Computed values

a-SiO$_{2}$ (4.1 OH/nm²), C atom (in a molecule with no bond to the surface; bonded to 2 O and C) of intact adsorbed CF3COOH, θ = 0.69 nm⁻² by HSE06 ΔSCF on r²SCAN+rVV10 geometries (remark: not checked against measurements; one small patch, and a learned potential made the glass; the surface is metastable, as it has a lower form) => C 1s core-level shift (CLS) from the line of C with bonds to 2 O and to C in gas-phase CF$_{3}$COOH -0.66 eV